Formula	System	Functional	Remark	Result
clean ruthenium (0001) surface	reaction C6H18NSi2* → CH2* + C5H16NSi2* at a full inhibitor layer of hexamethyldisilazane (bound by SiMe3(NHSiMe3) → Si2C6H18N* + ½ H2; 1.9 per nm²), 1.57 nm² supercell	transition-state theory on r²SCAN+rVV10	this method missed its lab check on layers' densities and losses; the products may lie far above their lowest places; with estimated vibrations	log10 of the rate constant of the reverse reaction in s⁻¹ at 250 °C 7.4
clean molybdenum (110) surface	reaction ZnEt2 → C4H9Zn* + H* (by C-H scission; ZnEt2 = diethylzinc) at a full inhibitor layer of butanethiol (bound by BuSH → C4H9S* + ½ H2; 5.9 per nm²), lateral cell area 1.54 nm², under 10 Pa of gas	transition-state theory on rev-vdW-DF2//r²SCAN+rVV10	not checked against measurements; from a constrained structure, not a true saddle; other bonds change too; the inhibitors move aside, over an unknown barrier; the top may be a constrained point on the way into the layer; with estimated vibrations	log10 of the rate constant of the reverse reaction in s⁻¹ at 250 °C -2.0
GaN(0001), with OH on three in four of the top Ga atoms and H2O on the rest	reaction O-H* + Ru(tmm)(CO)3 → O-Ru(CO)3(tmm·H)* (Ru(tmm)(CO)3 = tricarbonyl(trimethylenemethane)ruthenium), 1.05 nm² cell, gas at 10 Pa	transition-state theory on ωB97M-V//r²SCAN+rVV10	r2SCAN+rVV10 missed its lab check on sticking probabilities; includes a surface proton's move; other bonds change too; the polar slab has an unscreened field; the slab has a lower form; with estimated vibrations	log10 of the rate constant of the reverse reaction in s⁻¹ at 250 °C 4.8
amorphous MoO3 with 4.1 OH per nm² (a model of molybdenum's native oxide), carrying the product of Mo(MeCp)(CO)2(NO) → Mo(MeCp)(CO)(NO)* + CO	reaction Mo(MeCp)(CO)(NO)* + H2 → MoH(MeCp)(CO)(NO)* + H* (with that H on an atom that held the fragment, with further changes of bonds), lateral cell area 1.46 nm², under 10 Pa of gas	transition-state theory on optB88-vdW//r²SCAN+rVV10	not checked against measurements; a spin crossing wasn't calculated; one patch of a glass that a learned potential made; other bonds change too; the precursor's own reaction is doubtful	log10 of the rate constant of the reverse reaction in s⁻¹ at 250 °C 3.8
clean (100) surface of TiN	reaction [C4H9S]* + AlHMe2 → Me* + [C4H9S]AlHMe (AlHMe2 = hydridodimethylaluminium) at a full inhibitor layer of butanethiol (bound by BuSH → C4H9S* + ½ H2; 5.6 per nm²), lateral cell area 1.78 nm², under 10 Pa of gas	transition-state theory on r²SCAN+rVV10	not checked against measurements; from a constrained structure, not a true saddle; in the adsorbed product the ligand only bridges to the surface; other bonds change too; the reference layer relaxed to a lower form; the top may be a constrained point on the way into the layer; with estimated vibrations	log10 of the rate constant of the reverse reaction in s⁻¹ at 250 °C 6.2
amorphous HfO2 with 6.7 OH/nm²	reaction O-H* + Hf(OtBu)4 → O-Hf(OtBu)3* + tBuOH (Hf(OtBu)4 = tetrakis(tert-butoxo)hafnium) at a full inhibitor layer of (dimethylamino)trimethylsilane (bound by SiMe3(NMe2) + H* → SiC3H9* + C2H7N; 2.5 per nm²), lateral cell area 1.19 nm², under 10 Pa of gas	transition-state theory on ωB97M-V//r²SCAN+rVV10	not checked against measurements; a surface atom is drawn up, over an unknown barrier; an unconfirmed saddle; one patch of a glass that a learned potential made; the top may be a constrained point on the way into the layer; with estimated vibrations	log10 of the rate constant of the reverse reaction in s⁻¹ at 250 °C 10.0; log10 γ (γ = reaction probability per collision) at 250 °C -13.7
(101)-oriented α-cristobalite SiO2 with single ≡Si–OH groups at a surface concentration of 4.9 nm⁻²	reaction O-H* + HfCl4 → O-HfCl3* + HCl at a full inhibitor layer of (dimethylamino)trimethylsilane (bound by SiMe3(NMe2) + H* → SiC3H9* + C2H7N; 2.5 per nm²), lateral cell area 1.63 nm², under 10 Pa of gas	transition-state theory on rev-vdW-DF2//r²SCAN+rVV10	not checked against measurements; from a constrained structure, not a true saddle; the true top may be higher; with estimated vibrations	log10 of the rate constant of the reverse reaction in s⁻¹ at 250 °C 12.2
clean copper (111) surface	reaction Mo(PhEt)2 → MoC8H10* + C8H10* (Mo(PhEt)2 = bis(ethylbenzene)molybdenum), lateral cell area 1.48 nm², under 10 Pa of gas	transition-state theory on r²SCAN+rVV10	this method missed its lab check on sticking probabilities; a structure isn't fully relaxed; the path was followed in a higher electronic state; the saddle may be that of another motion; with estimated vibrations	log10 of the rate constant of the reverse reaction in s⁻¹ at 250 °C -1.8
clean tungsten (110) surface	reaction [C8H18O3P]* + MoCl5 → Cl* + [C8H18O3P]MoCl4* at a full inhibitor layer of octylphosphonic acid (bound by OctPO3H2 → PC8H18O3* + ½ H2; 5.4 per nm²), less one molecule per cell,, lateral cell area 1.48 nm², under 10 Pa of gas	transition-state theory on r²SCAN+rVV10	not checked against measurements; from a constrained structure, not a true saddle; the reference layer relaxed to a lower form; with estimated vibrations	log10 of the rate constant of the reverse reaction in s⁻¹ at 400 °C 10.4
amorphous Al2O3 with 7.2 OH/nm²	reaction O-H* + Si3H8 → O-SiH2(SiH3)* + SiH4, lateral cell area 1.11 nm², under 10 Pa of gas	transition-state theory on rev-vdW-DF2//r²SCAN+rVV10	this method missed its lab check on sticking probabilities; one patch of a glass that a learned potential made; other bonds change too; the slab has a lower form; with estimated vibrations	log10 of the rate constant of the reverse reaction in s⁻¹ at 250 °C -5.6; log10 γ (γ = reaction probability per collision) at 250 °C -9.8
hexagonal-phase La2O3(0001) hydroxylated to 10.0 OH groups/nm²	reaction O-H* + HfCl4 → O-HfCl3* + HCl, lateral cell area 1.20 nm², under 10 Pa of gas	transition-state theory on ωB97M-V//r²SCAN+rVV10	r2SCAN+rVV10 missed its lab check on sticking probabilities; a higher saddle may lie on the way; other bonds change too; the saddle may be that of another motion; the slab has a lower form; the surface has many forms, and lower ones may exist	log10 of the rate constant of the reverse reaction in s⁻¹ at 250 °C 12.2
disordered RuO2 layer on Ru(0001), with 3.8 OH per nm² (a model of ruthenium's native oxide)	reaction O-H* + Ti(NMe2)4 → O-Ti(NMe2)3* + HNMe2 (Ti(NMe2)4 = tetrakis(dimethylamido)titanium), lateral cell area 1.57 nm², under 10 Pa of gas	transition-state theory on rev-vdW-DF2//r²SCAN+rVV10	this method missed its lab check on sticking probabilities; a structure isn't fully relaxed; its electronic state is in doubt; one patch of a glass that a learned potential made	log10 of the rate constant of the reverse reaction in s⁻¹ at 250 °C 6.3; log10 γ (γ = reaction probability per collision) at 250 °C 0.0
bare C54-TiSi2(001)	reaction Ru(acac)3 → C15H20O6Ru* + H* (by C-H scission; Ru(acac)3 = tris(acetylacetonato)ruthenium), 1.57 nm² cell, gas at 10 Pa	transition-state theory on optB88-vdW//r²SCAN+rVV10	r2SCAN+rVV10 missed its lab check on sticking probabilities; crowded by its periodic images; other bonds change too; the slab has a lower form	log10 of the rate constant of the reverse reaction in s⁻¹ at 250 °C 11.9; log10 γ (γ = reaction probability per collision) at 250 °C 0.0
amorphous InGaZnO4 with 6.9 OH/nm²	reaction O-H* + Hf(OtBu)4 → O-Hf(OtBu)3* + tBuOH (Hf(OtBu)4 = tetrakis(tert-butoxo)hafnium), lateral cell area 2.33 nm², under 10 Pa of gas	transition-state theory on r²SCAN+rVV10	this method missed its lab check on sticking probabilities; one patch of a glass that a learned potential made; the slab has a lower form	log10 of the rate constant of the reverse reaction in s⁻¹ at 250 °C 12.8; log10 γ (γ = reaction probability per collision) at 250 °C 0.0
OH-terminated wz-CoO(0001), 5.7 bridge-bonded OH per nm², a model for cobalt's native oxide	reaction C2H5O* + H2O → EtOH + OH* at a full inhibitor layer of ethanol (bound by EtOH + OH* → C2H5O* + H2O; 5.7 per nm²), lateral cell area 1.40 nm², under 10 Pa of gas	transition-state theory on r²SCAN+rVV10	this method missed its lab check on layers' densities and losses; the reference surface relaxed to a lower form	log10 of the rate constant of the reverse reaction in s⁻¹ at 250 °C 11.2; Arrhenius activation energy for product desorption into the gas phase at 250 °C 0.62 eV; log10(ν_des / s⁻¹) of the gaseous product at 250 °C 17.5; log10[k_des(product) (s⁻¹)] at 250 °C 11.5; log10 γ (γ = reaction probability per collision) at 250 °C -2.0
H-terminated Si(100)-(2×1), one H per surface dimer atom	reaction Si-H* + Ru(tmm)(CO)3 → Si-Ru(CO)3(tmm·H)* (Ru(tmm)(CO)3 = tricarbonyl(trimethylenemethane)ruthenium), lateral cell area 1.18 nm², under 10 Pa of gas	transition-state theory on rev-vdW-DF2//r²SCAN+rVV10	this method missed its lab check on sticking probabilities; from a constrained structure, not a true saddle; with estimated vibrations	log10 of the rate constant of the reverse reaction in s⁻¹ at 250 °C -8.7; log10 γ (γ = reaction probability per collision) at 250 °C -14.9